orthorhombic AsBiCa₂O₆ in Cmc2₁, (010) slab, terminated by 2 O over OAs by r2SCAN meta-GGA -> Δz of surface O (positive away from the slab center) -0.26 Å
pyrite-type PdSb₂, (110) slab, terminated by half a plane of Sb over PdSb by r2SCAN meta-GGA -> Δz of surface Sb (positive away from the slab center) -0.85 Å